Calculated properties

| Formula | Symmetry | Case | Functional | Result |
|---|---|---|---|---|
| Mg₂RhGe₂ | P4/mbm | - | DFT-r2SCAN | Rh 4d PDOS at E_F (states/eV/Rh atom) 0.35; Ge 4s PDOS at E_F (states/eV/Ge atom) 0.005; Ge 4p PDOS at E_F (states/eV/Ge atom) 0.22 |
| Yb₄Rh₇Sb₆ | Im3̄m | - | DFT-r2SCAN | average Bader charge of Yb 1.47 e; average Bader charge of Rh -0.71 e; average Bader charge of Sb -0.15 e |
| CrNi₉Zn₂ | P4/mmm | - | DFT-r2SCAN | modulus of rigidity 93.9 GPa; E-modulus 243 GPa; lateral contraction ratio ν 0.29; crystal density 8.97 g/cm3; incompressibility K 194 GPa; universal anisotropy index A^U 1.1 |
| Ti₈C₃As₂N₃ | P3̄m1 | - | DFT-r2SCAN | plasma frequency 2.67 eV; root-mean-square Fermi velocity 2.85 ×10⁵ m/s; λ × ρ_0 21.1 ×10⁻¹⁶ Ω m²; minimum plasma energy ħω_p 2.61 eV; largest principal plasma frequency 2.70 eV; figure of merit ρλ along the optimal transport axis 19.9 ×10⁻¹⁶ Ω m² |
| YRhPt₂ | P4/mmm | - | DFT-r2SCAN | absorptive part of the interband relative permittivity at 3 eV 15; absorptive part of the interband relative permittivity at 5 eV 12 |
| MgPdSn | P6̄2m | - | DFT-r2SCAN | Pd 4d PDOS at E_F (states/eV/Pd atom) 0.14; Sn 5s PDOS at E_F (states/eV/Sn atom) 0.053; Sn 5p PDOS at E_F (states/eV/Sn atom) 0.45 |
| Pt₂AgAu | P4mm | - | DFT-r2SCAN | DOS(E_F) (with SOC) 0.61 per eV per atom |
| Rb2RhNp3O12 | P-1 | - | DFT-r2SCAN | m_e* (14° from [011̄]) 1.2 mₑ; m_e* at 18° from b 7.8 mₑ |
| Cu₃Ru₄O₁₂ | Im3̄ | - | DFT-HSE06 | computed single-spin-channel band gap 2.88 eV |
| EuCu₄Ga | Cmmm | 151Eu nuclear gamma resonance (NGR) spectrum | DFT-r2SCAN | Eu Mössbauer shift δ (w.r.t. EuF₃) -6.1 mm/s; signed quadrupole coupling constant (QCC) of Eu 10.57 mm/s; V_zz(Eu) 8.41 ×10²¹ V/m²; η_Q(Eu) 0.29 |
| KHg2CoO4 | I222 | - | r2SCAN+U shifted to the HSE06 gap | n_∞ 2.19; optical dielectric constant 4.78; refractive index n (λ = 589 nm) 2.35; birefringence Δn at long wavelengths 0.326; refractive-index anisotropy at 589 nm 0.447; direct optical absorption onset E_onset at 1 μm⁻¹ 2.48 eV |
| V₂Mo₃Cr₂ | C2/m | - | DFT-r2SCAN | largest local spin moment inside an integration sphere 1.98 μ_B |
| LaY₂ScSe₆ | R3 | - | r2SCAN+rVV10 | Sc quadrupolar coupling constant C_Q (absolute value) 1.28 MHz; position of the highest-frequency peak in the scandium NQR spectrum 0.275 MHz |
| Ba₂Cu₃O₄F₂ | I4/mmm | - | r2SCAN shifted to the HSE06 gap | computed absorption edge offset above E_g 1.02 eV; direct optical absorption onset E_onset at 10 μm⁻¹ 3.51 eV; coefficient of direct absorption for 589 nm light 0.00 per μm; photovoltaic efficiency limit of a 0.5 μm film from direct optical transitions 0.8 % |
| Rb6AtCl5 | C2/m | - | r2SCAN shifted to the HSE06 gap + spin-orbit coupling | n_∞ 1.60; optical dielectric constant 2.57; refractive index n (λ = 589 nm) 1.63; birefringence Δn at long wavelengths 0.002; refractive-index anisotropy at 589 nm 0.002; Abbe number (ν_d) 34 |
| Sc₆Ni₂Al | Immm | - | DFT-r2SCAN | hyperbolic spectral bandwidth Δ(ħω) 0.00 eV; mean ε2 over 800–2500 nm (interband only, no Drude term) 41 |
| CaPd₈Ga₄ | I4/mmm | - | DFT-r2SCAN | mean ε2 over 800–2500 nm (interband only, no Drude term) 44 |
| Zr₆CoSb₂ | P6̄2m | - | DFT-r2SCAN | mean Bader atomic volume of zirconium 17.9 Å^3; mean Bader atomic volume of cobalt 22.4 Å^3; mean Bader atomic volume of antimony 30.6 Å^3 |
| NiIrTe₆ | R3̄ | - | DFT-r2SCAN | resistivity–mean free path product along the worst axis 22.6 ×10⁻¹⁶ Ω m² |
| VNi₆Pd | P4/mmm | - | DFT-r2SCAN | average spin moment per V atom including induced moments 1.18 μ_B |
| Ca₂WMoO₆ | C2/m | - | r2SCAN+U | local magnetic moment on W -0.37 μ_B; local magnetic moment on Mo 1.64 μ_B |
| HfRhZnAl | F4̄3m | - | DFT-r2SCAN | enthalpy of formation -0.66 eV atom⁻¹ |
| Nb2ZnAl3 | P63/mmc | - | DFT-r2SCAN | absorptive part of the interband relative permittivity at 3 eV 15; absorptive part of the interband relative permittivity at 5 eV 13 |
| AgRuO4F | C2/m | - | DFT-HSE06 | computed E_g 0.54 eV |